Simulation summary

The initial uptake of bis(hexafluoroacetylacetonato)copper with no inhibitor on adsorbate-free Ru(0001) against non-crystalline Si3N4 with 4.3 NH2 and 4.3 NH per square nanometre (precursor partial pressure 10 Pa) was studied in transition-state theory on optB88-vdW//r2SCAN+rVV10 (no better than guessing on published processes) (remark: r2SCAN+rVV10 missed its lab check on sticking probabilities; first steps on ideal surfaces, not a film's selectivity; one patch of a glass that a learned potential made; the slab has a lower form; this approach missed its lab check on selectivity; uptake on Ru(0001) may be too high; uptake on Si3N4 may be too low), where its lg of the substrate-to-substrate uptake rate ratio, Ru(0001) divided by Si3N4, T = 150 °C equals 0.0, its lg of the substrate-to-substrate uptake rate ratio, Ru(0001) divided by Si3N4, T = 250 °C equals 1.0 and its lg of the substrate-to-substrate uptake rate ratio, Ru(0001) divided by Si3N4, T = 350 °C equals 1.6.